DFT results

gas-phase ion-pair formation e⁻ + InCl3(thf) → InCl3⁻ + THF⁺ + e⁻, thf: tetrahydrofuran by PBE0-D3(BJ)//ωB97X-D3(BJ) (remark: not checked against measurements) → thermochemical threshold energy at 0 K 7.72 eV
loss of O⁻ from TeOBr₂ on gas-phase electron attachment to leave neutral TeBr₂ by r²SCAN-D4//ωB97X-D3(BJ) (remark: not checked against measurements) → thermochemical threshold energy at 0 K 2.36 eV